crystal; system; method; remark; result
gaseous SnBr3; name: tin tribromide; CCSD(T)//ωB97X-D3(BJ); not checked against measurements; "ionisation energy (vertical) 8.99 eV; first adiabatic ionization energy 8.22 eV; electron affinity (vertical) 3.35 eV; electron affinity (adiabatic) 4.07 eV; anion VDE 4.45 eV"
gaseous SiHFI; name: fluoroiodosilyl radical; r²SCAN-D4//ωB97X-D3(BJ); not checked against measurements; "ionisation energy (vertical) 8.78 eV; electron affinity (vertical) 1.33 eV; electron affinity (adiabatic) 2.18 eV; anion VDE 2.73 eV"
gaseous ReOF3; name: trifluorooxorhenium; CCSD(T)//ωB97X-D3(BJ); not checked against measurements; "ionisation energy (vertical) 10.32 eV; first adiabatic ionization energy 9.68 eV; electron affinity (vertical) 2.05 eV; electron affinity (adiabatic) 3.11 eV; anion VDE 3.55 eV"
gaseous TiCl3(NEt2); name: trichloro(diethylamido)titanium; PBE0-D3(BJ)//ωB97X-D3(BJ); not checked against measurements; "ionisation energy (vertical) 9.03 eV; electron affinity (vertical) 1.51 eV; electron affinity (adiabatic) 2.07 eV; anion VDE 2.46 eV"
gaseous CFClI; name: chlorofluoroiodomethyl radical; B2GP-PLYP-D3(BJ)//ωB97X-D3(BJ); not checked against measurements; "ionisation energy (vertical) 8.58 eV; electron affinity (vertical) 0.84 eV; electron affinity (adiabatic) 2.22 eV; anion VDE 3.29 eV"
gaseous Ga(iPr)2; name: diisopropylgallium; PBE0-D3(BJ)//ωB97X-D3(BJ); not checked against measurements; "ionisation energy (vertical) 6.55 eV; first adiabatic ionization energy 5.63 eV; electron affinity (vertical) 0.62 eV; electron affinity (adiabatic) 1.01 eV; anion VDE 1.25 eV"
gaseous SiFBrI2; name: bromofluorodiiodosilane; CCSD(T)//ωB97X-D3(BJ); -; "ionisation energy (vertical) 9.82 eV; first adiabatic ionization energy 9.58 eV"
gaseous TiF3(OH); name: trifluoro(hydroxo)titanium; r²SCAN-D4//ωB97X-D3(BJ); not checked against measurements; "ionisation energy (vertical) 12.72 eV; first adiabatic ionization energy 11.94 eV; electron affinity (vertical) 0.32 eV; electron affinity (adiabatic) 0.80 eV; anion VDE 1.64 eV"